Simulation summary

Cs4CaU3O12 [Im-3m] by DFT-HSE06 → calculated bandgap energy 3.66 eV
Ag3Cl2F [Cmc21] by DFT-HSE06 → calculated bandgap energy 2.02 eV
Cs2MgH4 [I4/mmm] by DFT-HSE06 → calculated bandgap energy 3.99 eV
LaPrZr2O7 [Imma] by DFT-HSE06 (remark: 4f levels left out) → calculated bandgap energy 5.41 eV
Fe7Al4Ge6 [Im-3m] by DFT-HSE06 → calculated bandgap energy 0.00 eV
CoMn2O6 [C2/m] by r2SCAN+U+rVV10 → calculated bandgap energy 1.48 eV
NbPd2Pt2 [C2/m] by DFT-r2SCAN → calculated bandgap energy 0.00 eV
C10H12MoO2S4 [P-1] by r2SCAN+rVV10 → calculated bandgap energy 1.30 eV
C8H12O2S [P21] by DFT-HSE06 → calculated bandgap energy 5.65 eV
Fe3Ta2S8 [Pbam] by DFT-HSE06 → calculated bandgap energy 0.69 eV
AgV(SO4)2 [C2/m] by DFT-HSE06 → calculated bandgap energy 2.79 eV
Bi2CuS3 [P-1] by DFT-HSE06 → calculated bandgap energy 0.67 eV